Simulation summary

formula	symmetry	case	theory	result
La2PdNiGa4	Amm2	-	PBEsol	a-axis length 4.222 angstrom; cell parameter along the b axis 4.232 angstrom; cell parameter along the c axis 17.86 angstrom; theoretical density 7.513 g/cm^3; nearest-neighbor distance averaged over all atoms 2.631 angstrom; minimum distance from La to its nearest neighbors 3.206 angstrom
Ge2CrWTe6	-	2D slab	PBEsol	a-axis length 6.799 angstrom; nearest-neighbor distance averaged over all atoms 2.600 angstrom; out-of-plane distance between the outermost atoms 3.433 angstrom